Simulation summary

| compound | symmetry | case | method | remark | result |
|---|---|---|---|---|---|
| a-SiO2 (4.1 OH/nm²) | - | O atom (in ClH2OSi; bonded to H and Si; donating an H bond to O) of the adsorbed product of the step O-SiHCl2* + H2O → O-SiHCl(OH)* + HCl (earlier: SiHCl3 binds at O-H and loses Cl as HCl), adsorbed at a surface density of 0.69 × 10¹⁴ per cm² | PBEsol ΔSCF on r2SCAN+rVV10 geometries | not checked against measurements; one small patch, and a learned potential made the glass; the surface is metastable, as it has a lower form; the product may have lower forms | oxygen 1s core-electron binding energy shift (ΔCEBE) from O bonded to 2 H in gaseous H2O -1.69 eV |
| hydroxylated m-HfO2(-111), OH_t = 2.3 nm⁻² and OH_br = 2.3 nm⁻² (t = terminal, br = bridging) | - | reaction O-H* + MoOCl4 → O-MoOCl3* + HCl (first ligand exchange), slab model with a 1.31 nm² lateral cell | HSE06-D3(BJ)//r2SCAN+rVV10 | not checked against measurements | pre-reaction adsorption energy, negative when bound -1.86 eV; reaction energy ΔE, separated reactants → separated products -1.92 eV; E_rxn at the most stable site found (separated products vs. separated reactants) -1.99 eV; energy change from separated reactants to products still adsorbed on the surface -2.37 eV; product desorption energy 0.45 eV |
| Ta4N3 | I4/mmm | Ni_Ta center, ordered phase, most stable inequivalent site, chemical-potential limits set by the elemental phases or by vacancies forming spontaneously, no other compounds considered | PBEsol on r2SCAN geometries | not checked against measurements | dissolution energy of Ni from bulk Ni (Ta-rich) 1.54 eV; dissolution energy of Ni from bulk Ni (N-rich) 0.54 eV |
| gas-phase electron-impact dissociative ionization TaOCl + e⁻ → O⁺ + TaCl + 2e⁻ | - | - | r2SCAN-D4//ωB97X-D3(BJ) | not checked against measurements; a ground state's spin is unsure; lacks the spin-orbit correction | thermochemical threshold E_th(0 K) 22.33 eV |